| crystal | space group | method | electron occupation of the 5s subshell per indium atom | VBM-referenced center of mass of the occupied In 5s partial DOS [eV] | electron occupation of the 5p subshell per indium atom | VBM-referenced center of mass of the occupied In 5p partial DOS [eV] | electron occupation of the 4d subshell per molybdenum atom | VBM-referenced center of mass of the occupied Mo 4d partial DOS [eV] |
|---|---|---|---|---|---|---|---|---|
| monoclinic In2Mo2O7(SeO3)2·H2O | C2/c | r2SCAN | 0.5 | -5.27 | 0.7 | -3.74 | 3.4 | -3.93 |